{"formula": "SnGe2", "sg": "I4_1/amd, tetragonal", "case": "(001) facet, H-terminated 13.5 Å slab", "xc": "DFT-PBEsol", "calculated band gap [eV]": 0.18}
{"formula": "chalcopyrite cadmium germanium arsenide", "case": "P atom occupying an As lattice site (P(As)), sublattice concentration 1/16", "observed": "undoped CdGeAs2 (chalcopyrite, I-42d): band gap = 0.53 eV (298 K)", "xc": "DFT-HSE06", "calculated largest spacing between adjacent energy levels near the Fermi level [eV]": 0.511, "calculated HOMO-LUMO energy gap ΔE_HL [eV]": 0.511}
{"formula": "Pu2Zn3Pd", "sg": "R-3m, rhombohedral", "xc": "DFT-r2SCAN", "remark": "not the ground state", "electronic density of states near the Fermi level (within about 0.4 eV) [states/eV per atom]": 1.226, "spin polarisation of the electronic states near the Fermi level [%]": 53.18, "maximum spin magnetic moment on a single atom [μ_B]": 5.361}
{"formula": "CaPb4Se5", "sg": "I4/m, tetragonal", "xc": "DFT-HSE06", "calculated band gap [eV]": 1.47}
{"formula": "In2CrTeO8", "sg": "Cmmm", "xc": "DFT-r2SCAN", "maximum spin magnetic moment on a single atom [μ_B]": 1.829}
{"formula": "potassium hexachloromanganate(IV)", "sg": "Fm-3m, cubic", "xc": "DFT-r2SCAN", "net magnetization [μB/atom]": 0.33}
{"formula": "Al6Ge5", "sg": "R-3c, rhombohedral", "case": "Pb atom occupying a Ge lattice site (Pb(Ge)) (6-fold site), sublattice concentration 1/20", "xc": "DFT-r2SCAN", "unit-cell parameter a [Å]": 11.50, "c [Å]": 11.71, "average of the 6 shortest interatomic distances from the doping site [Å]": 2.782, "relative change in mean atomic volume [%]": 1.562}
{"formula": "TaIr8Al27", "sg": "Cm, monoclinic", "case": "two dopants in close proximity", "xc": "DFT-HSE06", "electronic density of states near the Fermi level (within about 0.4 eV) [states/eV per atom]": 0.121}
{"formula": "MoRhP", "sg": "Pnma, orthorhombic", "case": "(010) facet, 7.8 Å thick layer", "xc": "DFT-PBEsol", "electronic density of states near the Fermi level (within about 0.2 eV) [states/eV per atom]": 0.979}
{"formula": "Mg7CuPb4", "sg": "Fd-3m", "case": "far pair", "xc": "DFT-r2SCAN", "electronic density of states near the Fermi level (within about 0.4 eV) [states/eV per atom]": 0.208, "pair association energy (negative favors association) [eV]": 0.052}
{"formula": "Fe3Ni5", "sg": "Cmmm, orthorhombic", "case": "Cu atom occupying a Fe lattice site (Cu(Fe)) (next to 4 Fe and 8 Ni), sublattice concentration 1/12", "xc": "DFT-PBEsol", "electronic density of states near the Fermi level (within about 0.4 eV) [states/eV per atom]": 0.861, "spin polarisation of the electronic states near the Fermi level [%]": -52.69, "total spin moment m_s of the cell [μ_B]": 42.3, "maximum spin magnetic moment on a single atom [μ_B]": 2.804}
{"formula": "Ca6AgGa5", "sg": "Cmmm, orthorhombic", "case": "(010) facet, 15.3 Å thick layer", "xc": "DFT-HSE06", "remark": "doubtful: it includes the strain energy of another functional's geometry", "specific surface energy [J/m²]": 0.69}